Calculated properties

Q: What does DFT (r2SCAN) give for CuY3 (P4/mmm)?
A: The calculated density is 5.036 g/cc, the average distance from each atom to its closest neighbor is 3.120 angstrom, the cell length a is 3.488 angstrom, the unit-cell edge length c is 8.952 angstrom and the average nearest-neighbor distance at the 8-coordinate Cu site is 2.998 angstrom.

Q: What does DFT (r2SCAN) give for CuIrW2 (Cmmm)?
A: The calculated density is 17.99 g/cc, the average distance from each atom to its closest neighbor is 2.673 angstrom, the cell length a is 5.346 angstrom, the unit-cell edge length b is 7.956 angstrom, the unit-cell edge length c is 2.707 angstrom and the average nearest-neighbor distance at the 12-coordinate Cu site is 2.731 angstrom.

Q: What does r2SCAN+rVV10 give for ordered Ge0.25Sn0.75O (Amm2)?
A: The calculated density is 6.251 g/cc, the average distance from each atom to its closest neighbor is 2.118 angstrom, the cell length a is 3.848 angstrom, the unit-cell edge length c is 9.401 angstrom and the average nearest-neighbor distance at the 4-coordinate Ge site is 2.066 angstrom.

Q: What does DFT (r2SCAN) give for CrMoPt8V2 (Fmmm) (remark: not the ground state; doubtful)?
A: The calculated density is 17.05 g/cc, the average distance from each atom to its closest neighbor is 2.706 angstrom, the cell length a is 5.489 angstrom, the unit-cell edge length b is 7.671 angstrom, the unit-cell edge length c is 16.75 angstrom and the average nearest-neighbor distance around Mo (CN = 12) is 2.749 angstrom.

Task: estimate the DFT (PBEsol) result for ordered Sc0.6In0.4N (I4/mmm).
Answer: calculated density 6.120 g/cc, average distance from each atom to its closest neighbor 2.238 angstrom, cell length a 3.209 angstrom, unit-cell edge length c 22.89 angstrom and average nearest-neighbor distance at the 6-coordinate In site 2.289 angstrom

Task: estimate the DFT (r2SCAN) result for B2BaO6Zr (R-3).
Answer: calculated density 4.372 g/cc, average distance from each atom to its closest neighbor 1.586 angstrom, cell length a 5.183 angstrom and average nearest-neighbor distance at the 6-coordinate Zr site 2.086 angstrom

Q: What does DFT (r2SCAN) give for Al2LaPt2Zn (P-3m1)?
A: The calculated density is 9.435 g/cc, the average distance from each atom to its closest neighbor is 2.670 angstrom, the cell length a is 4.309 angstrom, the unit-cell edge length c is 7.098 angstrom and the average nearest-neighbor distance at the 12-coordinate Zn site is 2.811 angstrom.

Task: estimate the DFT (r2SCAN) result for KGeP (P3m1).
Answer: calculated density 3.130 g/cc, average distance from each atom to its closest neighbor 2.703 angstrom, cell length a 3.751 angstrom, unit-cell edge length c 6.214 angstrom and average nearest-neighbor distance at the 6-coordinate K site 3.340 angstrom

Q: What does DFT (r2SCAN) give for Co2PtSi2 (P4/mbm)?
A: The calculated density is 10.54 g/cc, the average distance from each atom to its closest neighbor is 2.376 angstrom, the cell length a is 6.612 angstrom, the unit-cell edge length c is 2.660 angstrom and the average nearest-neighbor distance at the 13-coordinate Co site is 2.581 angstrom.

Task: estimate the DFT (r2SCAN) result for Mg6AgSn (P4/mmm).
Answer: calculated density 3.670 g/cc, average distance from each atom to its closest neighbor 3.052 angstrom, cell length a 4.382 angstrom, unit-cell edge length c 8.776 angstrom and average nearest-neighbor distance at the 12-coordinate Ag site 3.057 angstrom

Q: What does DFT (r2SCAN) give for FrLi3S2 (P-3m1)?
A: The calculated density is 2.529 g/cc, the average distance from each atom to its closest neighbor is 2.510 angstrom, the cell length a is 5.960 angstrom, the unit-cell edge length c is 6.573 angstrom and the average nearest-neighbor distance at the 2-coordinate Li site is 2.228 angstrom.

Task: estimate the DFT (r2SCAN) result for Ru5Pb3 (Cmmm).
Answer: calculated density 13.64 g/cc, average distance from each atom to its closest neighbor 2.768 angstrom, cell length a 6.513 angstrom, unit-cell edge length b 9.259 angstrom, unit-cell edge length c 4.550 angstrom and average first-shell bond length around the Ru site 2.962 angstrom

Task: estimate the DFT (r2SCAN) result for Al3As2CuSe2 (P-4m2).
Answer: calculated density 4.221 g/cc, average distance from each atom to its closest neighbor 2.431 angstrom, cell length a 3.973 angstrom, unit-cell edge length c 11.27 angstrom and average nearest-neighbor distance at the 4-coordinate Se site 2.426 angstrom

Task: estimate the DFT (r2SCAN) result for AlAs5GaIn3 (Cm).
Answer: calculated density 5.198 g/cc, average distance from each atom to its closest neighbor 2.514 angstrom, cell length a 21.77 angstrom, unit-cell edge length b 4.187 angstrom, unit-cell edge length c 5.944 angstrom and lattice angle β of the conventional cell 105.8 degrees

Task: estimate the DFT (r2SCAN) result for Pd3PtAl8 (Pm-3m).
Answer: calculated density 5.910 g/cc, average distance from each atom to its closest neighbor 2.551 angstrom, cell length a 5.898 angstrom, average nearest-neighbor distance around Pd (CN = 8) 2.555 angstrom and average nearest-neighbor distance around Pt (CN = 8) 2.550 angstrom

Task: estimate the DFT (r2SCAN) result for Cu2SiSeS3 (P1).
Answer: calculated density 4.016 g/cc, average distance from each atom to its closest neighbor 2.189 angstrom, cell length a 5.063 angstrom, unit-cell edge length b 5.122 angstrom, unit-cell edge length c 6.312 angstrom and average nearest-neighbor distance at the 4-coordinate Cu site 2.287 angstrom